Ni₇Sn in P6̄m2, (0001) in-plane biaxial strain of -3.6%; DFT (r2SCAN); lattice strain Δd/d0 of the (0001) planes: 2.673 %
SrLaZn₂Si₂ in C2/c; N12; D(E) averaged from about 0.4 eV below to about 0.4 eV above EF: 0.525 states/eV per atom
Co₂BC₃ in Fmmm; HSE12s (remark: doubtful: it relaxed to a cell whose proportions differ from the given one's by over 8%); magnetic moment per atom: 0.58 μ_B/atom
Pb₂Ge₃C in P3m1; MACE-MPA-0 (machine-learned potential) (remark: without LO-TO splitting); top zone-centre optical mode: 451 cm-1
ordered Al₄.₅In₁.₅N in P3̄m1, in the unit cell of Sc₉In₃N₂; TM; D(E) averaged from about 0.4 eV below to about 0.4 eV above EF: 0.374 states/eV per atom
Pt3Se in Cmcm; hybrid DFT (HSE06); cell volume per atom: 16.7 Å^3/atom
NiCO5 in P1, spins up-down-up-down; r2SCAN+rVV10; largest atomic spin magnetic moment: 1.482 μB; energy relative to the FM-initialized state: 0.407 meV per Ni atom
NbAlN in P4/nmm; hybrid DFT (HSE06); D(E) averaged from about 0.2 eV below to about 0.2 eV above EF: 0.297 states/eV per atom